Simulation summary

r2SCAN, for the best-conducting or the mean polarisation gives Zr<sub>5</sub>BN<sub>4</sub> (#87) (remark: above a zero of ε1 at 2.19 eV that is too damped to count) a ħω_p of the lowest plasmon (most conductive polarisation or polarisation average) of 14.35 eV.

r2SCAN, for the best-conducting or the mean polarisation gives RhIr<sub>2</sub>Te<sub>6</sub> (#12) (remark: above a zero of ε1 at 0.71 eV that is too damped to count) a ħω_p of the lowest plasmon (most conductive polarisation or polarisation average) of 19.17 eV.